Mn2FeCo (No. 25) by DFT (PBE) (remark: doubtful) → mean density of states in a window of roughly ±0.2 eV centred on EF 1.164 states/eV per atom, Fermi velocity averaged over the Fermi surface 2.700 10⁵ m/s, polycrystalline shear modulus in the Voigt-Reuss-Hill approximation 165.4 GPa, Hill Young's modulus EH 417.1 GPa, ν (Hill average) 0.261, aggregate compressional wave velocity VP 7.560 km/s
Sr2VMoO6 (Fm-3m) by r2SCAN meta-GGA (remark: not the ground state; doubtful) → mean density of states in a window of roughly ±0.2 eV centred on EF 0.358 states/eV per atom
ordered Si0.5Ge0.125Sn0.375 (No. 3), +3% uniaxial strain along [010] by r2SCAN meta-GGA → mean density of states in a window of roughly ±0.2 eV centred on EF 0.021 states/eV per atom, total energy per atom referenced to zero strain 6.203 meV atom⁻¹, tension-positive uniaxial stress 2.696 GPa
Ta2S5 (No. 10) by RPBE → mean density of states in a window of roughly ±0.2 eV centred on EF 0.556 states/eV per atom
CaCu3Zn2 (No. 65) by DFT (PBEsol) → mean density of states in a window of roughly ±0.2 eV centred on EF 0.445 states/eV per atom
TaWS2Se2 (No. 156), -1.5% biaxial strain in the (0001) plane by PBE+D3(BJ) → mean density of states in a window of roughly ±0.2 eV centred on EF 0.434 states/eV per atom, total energy per atom referenced to zero strain 7.227 meV atom⁻¹, direction-averaged in-plane stress σip (positive for tension) -3.947 GPa
hcp Hf by r2SCAN meta-GGA → mean density of states in a window of roughly ±0.2 eV centred on EF 0.672 states/eV per atom, Fermi velocity averaged over the Fermi surface 4.209 10⁵ m/s
bcc Ca by DFT (PBEsol) → mean density of states in a window of roughly ±0.2 eV centred on EF 1.535 states/eV per atom, Fermi velocity averaged over the Fermi surface 2.965 10⁵ m/s, c11 14.03 GPa, c12 18.20 GPa, c44 11.12 GPa
SiC (No. 69) by DFT (PBEsol) → mean density of states in a window of roughly ±0.2 eV centred on EF 0.338 states/eV per atom
NiO, 2D sheet by WC → mean density of states in a window of roughly ±0.2 eV centred on EF 0.922 states/eV per atom, spin polarization P close to the Fermi level -55.26 %, maximum local spin moment 0.948 Bohr magnetons
TiNiAl2 (No. 26), +2% biaxial strain in the (100) plane by r2SCAN meta-GGA → mean density of states in a window of roughly ±0.2 eV centred on EF 0.744 states/eV per atom
hcp Ru (No. 194) by r2SCAN meta-GGA → mean density of states in a window of roughly ±0.2 eV centred on EF 0.757 states/eV per atom, Fermi velocity averaged over the Fermi surface 7.124 10⁵ m/s
TiCr3O6 (No. 146) by DFT (PBEsol) → mean density of states in a window of roughly ±0.2 eV centred on EF 0.380 states/eV per atom, spin polarization P close to the Fermi level -99.75 %, maximum local spin moment 2.164 Bohr magnetons
InSbS4 (Cmmm), on the lattice of InSbSe4 by DFT (PBE) (remark: doubtful) → mean density of states in a window of roughly ±0.2 eV centred on EF 0.874 states/eV per atom
ordered Zr0.5Ti0.5NbN2 (No. 12), +2% uniaxial strain along [100] by DFT (PBEsol) → mean density of states in a window of roughly ±0.2 eV centred on EF 0.367 states/eV per atom
B2 ZrRu by DFT (PBEsol) → mean density of states in a window of roughly ±0.2 eV centred on EF 0.312 states/eV per atom, Fermi velocity averaged over the Fermi surface 6.664 10⁵ m/s
Ge2SbGaTe5 (P3m1), +1.5% biaxial strain in the (0001) plane, other dimensions held by WC → mean density of states in a window of roughly ±0.2 eV centred on EF 0.265 states/eV per atom
Au2GaSn2Sb (No. 115) by DFT (PBE) (remark: doubtful) → mean density of states in a window of roughly ±0.2 eV centred on EF 0.490 states/eV per atom
ordered Hf0.5Ti0.5N (No. 187) by r2SCAN meta-GGA → mean density of states in a window of roughly ±0.2 eV centred on EF 0.276 states/eV per atom
HfTiGeSi3 (C2), +4.5% shear strain between [001] and [010] by rev-vdW-DF2 → mean density of states in a window of roughly ±0.2 eV centred on EF 0.343 states/eV per atom, total energy per atom referenced to zero strain 7.164 meV atom⁻¹, τ 3.266 GPa
TaHfWC3 (No. 107) by DFT (PBE) → mean density of states in a window of roughly ±0.2 eV centred on EF 0.345 states/eV per atom, directionally averaged bare plasma frequency 5.913 eV, Drude ħω_p (ab-plane component) 6.625 eV, intraband plasma frequency ωp (E ∥ c) 4.134 eV, orientationally averaged ρλ figure of merit 9.862 10⁻¹⁶ Ω m², basal-plane resistivity scaling figure of merit (ρ0λ) 8.059 10⁻¹⁶ Ω m²
Nb2S5 (No. 139), at 7.5 GPa by DFT (PBE) → mean density of states in a window of roughly ±0.2 eV centred on EF 0.375 states/eV per atom
rock-salt TaC by LAK → mean density of states in a window of roughly ±0.2 eV centred on EF 0.296 states/eV per atom, Fermi velocity averaged over the Fermi surface 10.41 10⁵ m/s
Mg6GaSb (P-6m2) by DFT (PBE) → mean density of states in a window of roughly ±0.2 eV centred on EF 0.408 states/eV per atom
WTi3Si4 (No. 6), -1% uniaxial strain along [100] by PW91 → mean density of states in a window of roughly ±0.2 eV centred on EF 0.566 states/eV per atom
VPtNi (No. 44), -1% uniaxial strain along [100] by SCAN → mean density of states in a window of roughly ±0.2 eV centred on EF 0.705 states/eV per atom, Fermi velocity averaged over the Fermi surface 3.994 10⁵ m/s
IrAgCuIn (No. 47) by DFT-LDA → mean density of states in a window of roughly ±0.2 eV centred on EF 0.276 states/eV per atom, Fermi velocity averaged over the Fermi surface 6.691 10⁵ m/s
Na2Cl3 (No. 167) by DFT-LDA → mean density of states in a window of roughly ±0.2 eV centred on EF 0.773 states/eV per atom
CuTaRuCo5 (No. 25) by DFT (PBEsol) → mean density of states in a window of roughly ±0.2 eV centred on EF 1.228 states/eV per atom, spin polarization P close to the Fermi level -44.25 %, maximum local spin moment 1.607 Bohr magnetons
Sr4In2PN (Amm2), -2% uniaxial strain along [100] by DFT (PBE) (remark: doubtful: the average over energy may be far from the value at the Fermi level itself, and can even change the other way) → mean density of states in a window of roughly ±0.2 eV centred on EF 0.488 states/eV per atom
Sr2HfNbO6 (No. 83) by DFT (PBEsol) → mean density of states in a window of roughly ±0.2 eV centred on EF 0.265 states/eV per atom
HfZrTiN3 (P3m1) by MS2 (remark: doubtful: the k-mesh, or the interpolation on it, may be too coarse) → mean density of states in a window of roughly ±0.2 eV centred on EF 0.336 states/eV per atom